According to PBEsol+DMFT, RuRh2In (Fm-3m) has a largest persistent d-electron local moment in the paramagnet of 1.635 μB and a highest instantaneous on-site magnetic moment of the d electrons of 2.132 μB.
At the PBEsol+DMFT level, TaWNb<sub>2</sub>P<sub>4</sub> (Fmm2) shows a largest persistent d-electron local moment in the paramagnet of 0.073 μB, a highest instantaneous on-site magnetic moment of the d electrons of 1.712 μB and a QP mass enhancement of 1.042.
According to PBEsol+DMFT, BaCo<sub>2</sub>Sb<sub>2</sub> (Fmmm) has a largest persistent d-electron local moment in the paramagnet of 0.523 μB, a highest instantaneous on-site magnetic moment of the d electrons of 1.452 μB and a QP mass enhancement of 1.832.
At the PBEsol+DMFT level, Li<sub>2</sub>CuNi<sub>5</sub> (I4/mmm) shows a largest persistent d-electron local moment in the paramagnet of 0.282 μB, a highest instantaneous on-site magnetic moment of the d electrons of 1.004 μB and a QP mass enhancement of 2.165.